When Y3InN (Pm-3m) (+2.25% biaxial strain in the (001) plane) is calculated with HSE06, the minimum optical phonon frequency ω_min at the Γ point (imaginary modes negative) is 104.9 1/cm.